Simulation summary

Crystal  Space group  Functional  Remark  Result
NbRhPtAg  I-4m2  PBEsol  -  elastic Debye temperature 358.8 K
Sc2MoAl3  R-3m  HSE06  -  density of states within about 0.4 eV of the Fermi level 0.511 states/eV per atom; shear modulus (Hill average) 76.96 GPa; Young's modulus (Hill average) 188.9 GPa; elastic constant C11 206.1 GPa; elastic constant C12 61.96 GPa; elastic constant C13 65.70 GPa
La2HfZrGe2  Immm  PBEsol  -  volume 24 Å³/atom
TlFeB2O6  R-3  PET-OMat-S (machine-learned potential)  not the ground state  shear modulus (Hill average) 60.97 GPa; Young's modulus (Hill average) 159.2 GPa; elastic constant C11 274.8 GPa; elastic constant C12 113.4 GPa; elastic constant C13 86.33 GPa; elastic constant C33 160.7 GPa